Simulation summary

Task: estimate the r2SCAN meta-GGA result for MgBe3V8O24 (magnesium beryllium vanadium oxide) in P1, triclinic.
Answer: density 1.73 g/cm³, energy above competing phases 20 meV/atom and cohesive energy 5.86 eV/atom

Q: What does r2SCAN+U+rVV10 give for CaLaMnO4 (calcium lanthanum manganese oxide) in Aem2, orthorhombic?
A: The density is 5.49 g/cm³, the energy above competing phases is 60 meV/atom and the states at Fermi level is 0.14 per eV per atom.

Task: estimate the r2SCAN+rVV10 result for CoTiO2(OH)3 in P1 (no spin).
Answer: density 3.69 g/cm³ and cohesive energy 4.91 eV/atom

Q: What does DFT (PBE) give for MnPtZn2 intermetallic in Fm-3m, cubic?
A: The density is 11.06 g/cm³, the energy above competing phases is 51 meV/atom, the cohesive energy is 3.21 eV/atom and the states at Fermi level is 0.34 per eV per atom.